Computed values

r2SCAN+rVV10 run on P63/mmc Sr(0001) on Fm-3m Cu(100), fit 2 finished: work per unit area to separate the interface into two free surfaces = 1.98 J/m2, minimum distance across the interface d_min = 2.76 Å, work function difference (film minus the substrate) = -1.79 eV
r2SCAN+rVV10 run on GdAlO3(100) [Pnma]/CuGaS2(110) [I-42d] finished: work per unit area to separate the interface into two free surfaces = 1.40 J/m2, minimum distance across the interface d_min = 1.90 Å, interfacial dipole = -1.11 eV
r2SCAN+rVV10 run on MoSi2(001) [I4/mmm]/Si2N2O(110) [Cmc2_1] (remark: this method failed a lab check: work of separation) finished: work per unit area to separate the interface into two free surfaces = 2.22 J/m2
r2SCAN+rVV10 run on PbTe(110) [Fm-3m]/CaCN2(01-12) [R-3m] finished: work per unit area to separate the interface into two free surfaces = 0.414 J/m2, minimum distance across the interface d_min = 2.62 Å, interfacial dipole = 0.578 eV
r2SCAN+rVV10 run on Pm-3m CoGa(110) on Fm-3m TiC(100) finished: work per unit area to separate the interface into two free surfaces = 2.28 J/m2, minimum distance across the interface d_min = 1.98 Å, work function difference (film minus the substrate) = 0.351 eV
r2SCAN+rVV10 run on CoGe2(111) [Cmce]/AlN(10-10) [P6_3mc], fit 4 (remark: this method failed a lab check: work of separation) finished: work per unit area to separate the interface into two free surfaces = 1.70 J/m2
r2SCAN+rVV10 run on C(0001) [P6_3/mmc]/CoSi2(111) [Fm-3m] finished: work per unit area to separate the interface into two free surfaces = 0.381 J/m2, minimum distance across the interface d_min = 3.72 Å, work function difference (film minus the substrate) = -0.920 eV
r2SCAN+rVV10 run on Pbcn W2C(010) on P63/mmc Ru(0001) finished: work per unit area to separate the interface into two free surfaces = 5.40 J/m2, minimum distance across the interface d_min = 2.07 Å, work function difference (film minus the substrate) = -0.398 eV
r2SCAN+rVV10 run on GdAlO3(001) [Pnma]/ZnS(110) [F-43m] finished: work per unit area to separate the interface into two free surfaces = 1.45 J/m2, minimum distance across the interface d_min = 1.97 Å, interfacial dipole = -1.18 eV
r2SCAN+rVV10 run on P4/mmm MnGa(101) on P63/mmc Ru(0001) finished: work per unit area to separate the interface into two free surfaces = 4.54 J/m2, minimum distance across the interface d_min = 2.62 Å, work function difference (film minus the substrate) = -0.542 eV
r2SCAN+rVV10 run on Sr3SnO(110) [Pm-3m]/BaTiO3(11-20) [R3m] (remark: this method failed a lab check: work of separation) finished: work per unit area to separate the interface into two free surfaces = 1.18 J/m2
r2SCAN+rVV10 run on R-3m RbLuSe2(11-20) on F-43m GaAs(110), fit 3 finished: work per unit area to separate the interface into two free surfaces = 0.550 J/m2, minimum distance across the interface d_min = 2.51 Å, interfacial dipole = -1.03 eV
r2SCAN+rVV10 run on CoSi2(111) [Fm-3m]/WC(11-20) [P-6m2] finished: work per unit area to separate the interface into two free surfaces = 3.64 J/m2, minimum distance across the interface d_min = 1.85 Å, work function difference (film minus the substrate) = 0.417 eV
r2SCAN+rVV10 run on Sb(0001) on N-ended TaN(0001) (tungsten carbide structure) finished: reversible work per unit area to separate the interface into two free surfaces = 0.950 J/m2, min(W_sep, 2γ_metal) = 0.601 J/m2, contact angle = 0 degrees, film–substrate separation = 1.75 Å
r2SCAN+rVV10 run on BeS(110) [F-43m]/BaTe2(100) [I4/mcm], fit 2 finished: work per unit area to separate the interface into two free surfaces = 0.331 J/m2, minimum distance across the interface d_min = 2.53 Å, interfacial dipole = -0.282 eV
r2SCAN+rVV10 run on Ir(110) [Fm-3m]/ThTe(110) [Pm-3m] finished: work per unit area to separate the interface into two free surfaces = 4.79 J/m2, minimum distance across the interface d_min = 2.65 Å, work function difference (film minus the substrate) = 2.40 eV
r2SCAN+rVV10 run on Au(001)/Mo2C(101) (ζ-Fe2N type) finished: reversible work per unit area to separate the interface into two free surfaces = 3.08 J/m2, min(W_sep, 2γ_metal) = 2.79 J/m2, contact angle = 0 degrees, film–substrate separation = 1.78 Å
r2SCAN+rVV10 run on Sr2ZnN2(110) [I4/mmm]/CuGaSe2(101) [I-42d] finished: work per unit area to separate the interface into two free surfaces = 1.46 J/m2, minimum distance across the interface d_min = 1.95 Å, interfacial dipole = -2.19 eV
r2SCAN+rVV10 run on I4/mmm Nd2O2Te(101) on Cmcm CaSO4(100) finished: work per unit area to separate the interface into two free surfaces = 0.489 J/m2, minimum distance across the interface d_min = 2.26 Å, interfacial dipole = -0.786 eV
r2SCAN+rVV10 run on Ru(0001) [P6_3/mmc]/Hf5Te4(110) [I4/m] finished: work per unit area to separate the interface into two free surfaces = 2.50 J/m2, minimum distance across the interface d_min = 2.56 Å, work function difference (film minus the substrate) = 1.65 eV
r2SCAN+rVV10 run on Al(111) [Fm-3m]/NiAs(10-10) [P6_3/mmc] finished: work per unit area to separate the interface into two free surfaces = 1.76 J/m2, minimum distance across the interface d_min = 2.48 Å, work function difference (film minus the substrate) = -0.805 eV
r2SCAN+rVV10 run on FeP2(010) [Pnnm]/ScAl3N4(010) [Cm] [wurtzite (11-20)], fit 2 finished: work per unit area to separate the interface into two free surfaces = 1.96 J/m2, minimum distance across the interface d_min = 1.72 Å, interfacial dipole = 2.25 eV
r2SCAN+rVV10 run on Pm-3m YbHg(100) on I41/a CaWO4(001) (remark: this method failed a lab check: work of separation) finished: work per unit area to separate the interface into two free surfaces = 2.19 J/m2
r2SCAN+rVV10 run on Pm-3m RbGeI3(110) on Immm RbO(001) finished: work per unit area to separate the interface into two free surfaces = 0.334 J/m2, minimum distance across the interface d_min = 3.74 Å, interfacial dipole = 2.96 eV